r²SCAN run on trigonal Nb10Ga6N (niobium gallium nitride) (P-31m, #162) finished: B0 = 184 GPa